First-principles data

compound  symmetry  functional  optical reflectivity R at 450 nm [%]  optical reflectivity R at 550 nm [%]  optical reflectivity R at 633 nm [%]  optical reflectivity R at 650 nm [%]
BaPd4SbAs2  P4/mmm  r2SCAN  34  47  62  63
La2MgAg4Sn3  P-4m2  r2SCAN  48  50  51  50
germanium triphosphide  Pmm2  r2SCAN  59  60  58  58
Ca2Pt2Ga  Immm  r2SCAN  42  51  49  49
ScPd2Al  P63/mmc  r2SCAN  45  34  49  53
Ti2SiAs3  P-4m2  r2SCAN  55  56  53  52
Ag5Zn  R32  r2SCAN  84  91  91  91
TiNi2ZnAl4  I4/mmm  r2SCAN  48  49  50  51
SrPdCuGa2  I-4m2  r2SCAN  56  71  67  67
YAgPd6O8  Pm-3  r2SCAN  35  35  41  43
hexagonal Ni2In  -  r2SCAN  34  45  54  55
Zn2InAl2  I4/mmm  r2SCAN  82  79  74  74
Pd7Cu3  C2/m  r2SCAN  62  66  69  70
Ni9InGa2  P4/mmm  r2SCAN  57  69  68  68
Sc3Ru  Pnma  r2SCAN  51  51  50  50
Ti2BiAs  P63/mmc  r2SCAN  53  49  45  45